Simulation summary

formula & space group & system & theory & result \\
\hline
cubic MgZrIrCo intermetallic & F-43m, No. 216 & - & HSE06 & volume per atom 15.3 Å³/atom \\
Ba2GaNbO6 & Fm-3m & -3% biaxial strain in the (111) plane & PBEsol & low-frequency dielectric constant 25.8 \\
orthorhombic Li$_5$NBr$_2$ & Immm, No. 71 & - & PBEsol & volume per atom 16.8 Å³/atom \\
Nb2VRh & P4/mmm & +4.5% biaxial strain in the (001) plane, other dimensions held & HSE06 & electronic DOS in a window of about ±0.2 eV centered on the Fermi energy 0.639 states/eV per atom; ⟨v$_F$⟩ 3.700 10⁵ m/s; energy relative to the unstrained structure 90.63 meV per atom; average in-plane stress (σ$_{xx}$ + σ$_{yy}$)/2 (tensile > 0) 18.71 GPa \\